Simulation summary

monoclinic YBiCl₆ [C2, #5] by HSE06 -> theoretical band gap 5.06 eV
RbMoF4 [P21/c] by HSE06 -> theoretical band gap 3.66 eV
SrLa4Zn5 [P4/mmm] by r2SCAN -> net moment 0.00 μB per atom
orthorhombic HfZr₆Zn₅ [Immm, #71] by r2SCAN -> reflectance (450 nm) 51 %, reflectance (550 nm) 54 %, reflectance (633 nm) 56 %, reflectance (650 nm) 57 %